Within rev-vdW-DF2//r²SCAN+rVV10, the reaction O-H* + O-SnMe(NMe2)2* → (O)2SnMe(NMe2)* + HNMe2 (later ligand exchange; following O-H* + SnMe(NMe2)3 → O-SnMe(NMe2)2* + HNMe2; the grafted Sn is bonded to one O of the surface) on amorphous SiO2 with 4.1 OH per nm² (1.45 nm² cell) (remark: r2SCAN+rVV10 missed its lab check on barriers; a higher saddle may lie on the way; one patch of a glass that a learned potential made) is found to have an activation barrier of 0.42 eV, a reverse barrier (from the adsorbed products) of 0.76 eV and an overall barrier (largest rise from any state to a later one, desorption included) of 0.96 eV.
The reaction PH3(g) + CH3* → PH2* + CH4(g) (exchange with a surface group; the molecule's H atom bonds to the surface group's C atom, and the rest of the molecule stays on the surface) at a surface Ga atom at the trench's edge on otherwise adsorbate-free β2(2×4) GaAs(001) (neighbouring As site occupied by H, cell area 2.55 nm²) was studied in r²SCAN+rVV10 (remark: not checked against measurements), where its activation barrier (from the adsorbed state) equals 1.34 eV, its transition-state energy (relative to the separated reactants) equals 0.52 eV and its reverse barrier (from the adsorbed products) equals 0.97 eV.
The reaction H* + H* → H2(g) (recombinative desorption; both atoms leave one Si atom) with both atoms from the first of two neighbouring top atoms that aren't dimerised (SiH-H and SiH-H) on hydrogen-passivated silicon (001) 2×1 surface at +1.5% strain parallel to the surface (surface supercell of 2.44 nm²) was studied in ωB97M-V//r²SCAN+rVV10 (remark: r2SCAN+rVV10 missed its lab check on barriers), where its activation barrier (largest rise from a minimum to a saddle) equals 2.05 eV and its reverse barrier (largest rise from a minimum to a saddle) equals 0.01 eV.
Within rev-vdW-DF2//r²SCAN+rVV10, the etch step *OH + *OH → *O + H2O(g) (H2O forming from OH and a neighbouring OH; once the site has reacted with 2 HCl) on clean amorphous Al₂O₃ surface (initial-state d(O–H) = 0.97 Å, d(O–Al) = 1.85, 1.88, 2.40 Å, broken bond 0.97 Å, 1.11 nm² surface cell) (remark: not checked against measurements; one patch of a glass that a learned potential made; the initial surface may have a lower form) is found to have an activation barrier of 1.41 eV and a reverse barrier (from the adsorbed products) of 0.22 eV.
The etch step (*Ge)2GeI2 + I2(g) → (*Ge)GeI3 + *GeI (I2 breaking the Ge-Ge back bond; once the site has reacted with 1 HI) on Ge(111) whose top-layer Ge atoms each carry one H (cell area 1.25 nm²) was studied in r²SCAN+rVV10 (remark: this method missed its lab check on barriers; a lower path may exist; other bonds change too), where its activation barrier (from the adsorbed state) equals 1.45 eV, its transition-state energy (relative to the separated reactants) equals 0.82 eV and its overall barrier (largest rise from any state to a later one) equals 1.45 eV.
Within RPBE//r²SCAN+rVV10, the reaction SiH2Cl* → SiH2* + Cl* (decomposition of an adsorbed fragment; the group's Cl moves to a surface Si atom that is three or more bonds from its site, and its Si atom bonds to a surface Si atom that is two bonds from its site) at the two atoms of one dimer (Si-SiH2Cl and Si-Cl) on otherwise clean Si₀.₅Ge₀.₅(001)-(2×1) strained to the Si lattice constant (−2.0%) (surface supercell of 2.36 nm²) (remark: r2SCAN+rVV10 missed its lab check on barriers; a state with two lone dangling bonds may have a lower, spin-polarized form; one random arrangement of the alloy; the reference surface relaxed to a lower form) is found to have an activation barrier of 0.75 eV and a reverse barrier of 1.04 eV.
The reaction N-H* + SiH2(NMe2)2 → N-SiH2(NMe2)* + HNMe2 (first ligand exchange) on β-Si3N4(0001) with 6.0 NH2 and 6.0 NH per nm² (1.50 nm² cell) was studied in HSE06-D3(BJ)//r²SCAN+rVV10 with a ωB97M-V cluster correction (remark: r2SCAN+rVV10 missed its lab check on barriers; a higher saddle may lie on the way), where its activation barrier (from the adsorbed state) equals 1.32 eV, its transition-state energy (relative to the separated reactants) equals 0.73 eV, its reverse barrier (from the adsorbed products) equals 1.44 eV and its overall barrier (largest rise from any state to a later one, desorption included) equals 1.32 eV.
Within r²SCAN+rVV10, the ligand transfer F* + B(OCH3)3 → OCH3* + BF(OCH3)2, which hands OCH3 to a top Hf atom (originally bonded to 5 F and 3 O) on fluorinated m-HfO₂(-111), F areal density 18.3 × 10¹⁴ cm⁻² (cell area 1.31 nm²) (remark: this method missed its lab check on barriers; a higher saddle may lie on the way; the barrier may be largely the molecule's release from another site; the starting site has a lower form; the surface is metastable, as it has a lower form) is found to have an activation barrier (from the adsorbed state) of 0.97 eV and a transition-state energy (relative to the separated reactants) of -0.01 eV.